NiMoAl10 (P312) (-0.5% biaxial strain in the (0001) plane) was studied in PBE, where its unit cell dimension a equals 4.852 Å, its cell length c equals 8.972 Å, its mass density equals 3.854 g/cm3, its average nearest-neighbor distance ⟨d_NN⟩ equals 2.751 Å, its shortest Ni nearest-neighbour distance equals 2.736 Å and its maximum first-shell Ni–neighbour separation r_max equals 2.801 Å.